MoAg6F12 [R-3, rhombohedral]; r2SCAN; site-resolved magnetic moment (Ag): -0.11 Bohr magnetons; site-resolved magnetic moment (Mo): 0.54 Bohr magnetons
CaSnI4 [C2/m]; r2SCAN+rVV10; elastic constant C11: 21.6 GPa; elastic constant C12: 5.9 GPa; elastic constant C13: 11.6 GPa; elastic constant C22: 31.9 GPa; elastic constant C23: 11.5 GPa; elastic constant C33: 23.8 GPa
CaYbInS4 [Pnma]; HSE06; largest unsigned sphere-projected magnetic moment among ytterbium sites: 0.97 Bohr magnetons
Bi2Te [I4_1/amd, tetragonal]; r2SCAN+rVV10; ρλ product along the least favorable axis: 29.7 ×10⁻¹⁶ Ω m²